crystal & space group & theory & result \\
\hline
Ni4YP2 & P4_2/mnm & r2SCAN & lowest principal value of ρe-ph at 300 K from the r2SCAN functional 38.74 μΩ cm; maximum-to-minimum directional resistivity ratio from the r²SCAN functional 1.59; phonon-limited electrical resistivity at 77 K from the Ziman formula 6.04 μΩ cm; temperature coefficient of resistivity (TCR) due to electron-phonon scattering at 300 K, calculated with r2SCAN 0.385 % per K; Drude mean free time of electrons at 300 K from the r2SCAN functional 13.7 fs; Drude plasma frequency calculated with r2SCAN 2.64 eV \\
Ni2Cu7Te12 & P-31m & r2SCAN & lowest principal value of ρe-ph at 300 K from the r2SCAN functional 70.12 μΩ cm; maximum-to-minimum directional resistivity ratio from the r²SCAN functional 1.25; Ziman resistivity ρe-ph at T = 77 K (r²SCAN) 18.45 μΩ cm; temperature coefficient of resistivity (TCR) due to electron-phonon scattering at 300 K, calculated with r2SCAN 0.340 % per K; Drude mean free time of electrons at 300 K from the r2SCAN functional 3.7 fs; Drude plasma frequency calculated with r2SCAN 4.07 eV \\
Ir2BaAs2 & I4/mmm & r2SCAN & lowest principal value of ρe-ph at 300 K from the r2SCAN functional 44.10 μΩ cm; maximum-to-minimum directional resistivity ratio from the r²SCAN functional 1.13; Ziman resistivity ρe-ph at T = 77 K (r²SCAN) 9.49 μΩ cm; temperature coefficient of resistivity (TCR) due to electron-phonon scattering at 300 K, calculated with r2SCAN 0.348 % per K; Drude mean free time of electrons at 300 K from the r2SCAN functional 5.9 fs; Drude plasma frequency calculated with r2SCAN 4.17 eV \\
VTi2ScB8 & Fmmm & r2SCAN & lowest principal value of ρe-ph at 300 K from the r2SCAN functional 9.38 μΩ cm; maximum-to-minimum directional resistivity ratio from the r²SCAN functional 1.16; Ziman resistivity ρe-ph at T = 77 K (r²SCAN) 0.38 μΩ cm; temperature coefficient of resistivity (TCR) due to electron-phonon scattering at 300 K, calculated with r2SCAN 0.516 % per K; Drude mean free time of electrons at 300 K from the r2SCAN functional 42.5 fs; Drude plasma frequency calculated with r2SCAN 3.35 eV \\
SnCuY & P6_3mc & r2SCAN & lowest principal value of ρe-ph at 300 K from the r2SCAN functional 19.52 μΩ cm; maximum-to-minimum directional resistivity ratio from the r²SCAN functional 3.10; Ziman resistivity ρe-ph at T = 77 K (r²SCAN) 4.23 μΩ cm; temperature coefficient of resistivity (TCR) due to electron-phonon scattering at 300 K, calculated with r2SCAN 0.356 % per K; Drude mean free time of electrons at 300 K from the r2SCAN functional 52.0 fs; Drude plasma frequency calculated with r2SCAN 1.93 eV \\
AlScCaSi2 & Pnma & r2SCAN & lowest principal value of ρe-ph at 300 K from the r2SCAN functional 26.33 μΩ cm; maximum-to-minimum directional resistivity ratio from the r²SCAN functional 1.41; Ziman resistivity ρe-ph at T = 77 K (r²SCAN) 2.82 μΩ cm; temperature coefficient of resistivity (TCR) due to electron-phonon scattering at 300 K, calculated with r2SCAN 0.398 % per K; Drude mean free time of electrons at 300 K from the r2SCAN functional 20.3 fs; Drude plasma frequency calculated with r2SCAN 2.86 eV \\
Sc2HfTaOs4 & P4/mmm & r2SCAN & lowest principal value of ρe-ph at 300 K from the r2SCAN functional 3.61 μΩ cm; maximum-to-minimum directional resistivity ratio from the r²SCAN functional 1.01; Ziman resistivity ρe-ph at T = 77 K (r²SCAN) 0.56 μΩ cm; temperature coefficient of resistivity (TCR) due to electron-phonon scattering at 300 K, calculated with r2SCAN 0.364 % per K; Drude scattering time τ at 300 K 49.5 fs; Drude plasma frequency calculated with r2SCAN 5.21 eV \\
In2ScS4 & Imma & r2SCAN & lowest principal value of ρe-ph at 300 K from the r2SCAN functional 152.45 μΩ cm; maximum-to-minimum directional resistivity ratio from the r²SCAN functional 1.20; Ziman resistivity ρe-ph at T = 77 K (r²SCAN) 30.21 μΩ cm; temperature coefficient of resistivity (TCR) due to electron-phonon scattering at 300 K, calculated with r2SCAN 0.355 % per K; Drude mean free time of electrons at 300 K from the r2SCAN functional 3.5 fs; Drude plasma frequency calculated with r2SCAN 2.92 eV \\
GaBe2Ta3C & Fd-3m & r2SCAN & lowest principal value of ρe-ph at 300 K from the r2SCAN functional 137.24 μΩ cm; maximum-to-minimum directional resistivity ratio from the r²SCAN functional 1.00; Ziman resistivity ρe-ph at T = 77 K (r²SCAN) 20.80 μΩ cm; temperature coefficient of resistivity (TCR) due to electron-phonon scattering at 300 K, calculated with r2SCAN 0.381 % per K; Drude mean free time of electrons at 300 K from the r2SCAN functional 9.1 fs; Drude plasma frequency calculated with r2SCAN 1.98 eV \\
IrGe & Pnma & r2SCAN & lowest principal value of ρe-ph at 300 K from the r2SCAN functional 21.01 μΩ cm; maximum-to-minimum directional resistivity ratio from the r²SCAN functional 3.52; Ziman resistivity ρe-ph at T = 77 K (r²SCAN) 6.94 μΩ cm; temperature coefficient of resistivity (TCR) due to electron-phonon scattering at 300 K, calculated with r2SCAN 0.348 % per K; Drude mean free time of electrons at 300 K from the r2SCAN functional 5.5 fs; Drude plasma frequency calculated with r2SCAN 5.09 eV \\
DyLuZn2Ga2 & P3m1 & r2SCAN & lowest principal value of ρe-ph at 300 K from the r2SCAN functional 12.86 μΩ cm; maximum-to-minimum directional resistivity ratio from the r²SCAN functional 3.86; Ziman resistivity ρe-ph at T = 77 K (r²SCAN) 2.87 μΩ cm; temperature coefficient of resistivity (TCR) due to electron-phonon scattering at 300 K, calculated with r2SCAN 0.357 % per K; Drude mean free time of electrons at 300 K from the r2SCAN functional 39.3 fs; Drude plasma frequency calculated with r2SCAN 2.70 eV \\
MgZr2B4C & R-3m & r2SCAN & lowest principal value of ρe-ph at 300 K from the r2SCAN functional 17.40 μΩ cm; maximum-to-minimum directional resistivity ratio from the r²SCAN functional 1.12; Ziman resistivity ρe-ph at T = 77 K (r²SCAN) 0.89 μΩ cm; phonon-limited temperature coefficient of resistivity α (300 K) 0.525 % per K; Drude mean free time of electrons at 300 K from the r2SCAN functional 19.5 fs; Drude plasma frequency calculated with r2SCAN 3.73 eV \\
AlCu2Ni2Ca & Cmmm & r2SCAN & lowest principal value of ρe-ph at 300 K from the r2SCAN functional 6.25 μΩ cm; maximum-to-minimum directional resistivity ratio from the r²SCAN functional 2.81; Ziman resistivity ρe-ph at T = 77 K (r²SCAN) 1.69 μΩ cm; temperature coefficient of resistivity (TCR) due to electron-phonon scattering at 300 K, calculated with r2SCAN 0.365 % per K; Drude mean free time of electrons at 300 K from the r2SCAN functional 19.9 fs; Drude plasma frequency calculated with r2SCAN 4.76 eV \\
AuCu3KTe2 & P4/nmm & r2SCAN & lowest principal value of ρe-ph at 300 K from the r2SCAN functional 32.11 μΩ cm; maximum-to-minimum directional resistivity ratio from the r²SCAN functional 54.17; Ziman resistivity ρe-ph at T = 77 K (r²SCAN) 10.58 μΩ cm; temperature coefficient of resistivity (TCR) due to electron-phonon scattering at 300 K, calculated with r2SCAN 0.341 % per K; Drude mean free time of electrons at 300 K from the r2SCAN functional 9.7 fs; Drude plasma frequency calculated with r2SCAN 3.26 eV \\
AlBe4Pt & P-6m2 & r2SCAN & lowest principal value of ρe-ph at 300 K from the r2SCAN functional 63.76 μΩ cm \\
Ni2ZrAl & Fm-3m & r2SCAN & lowest principal value of ρe-ph at 300 K from the r2SCAN functional 57.58 μΩ cm; maximum-to-minimum directional resistivity ratio from the r²SCAN functional 1.00; Ziman resistivity ρe-ph at T = 77 K (r²SCAN) 12.10 μΩ cm; temperature coefficient of resistivity (TCR) due to electron-phonon scattering at 300 K, calculated with r2SCAN 0.345 % per K; Drude mean free time of electrons at 300 K from the r2SCAN functional 4.1 fs; Drude plasma frequency calculated with r2SCAN 4.53 eV \\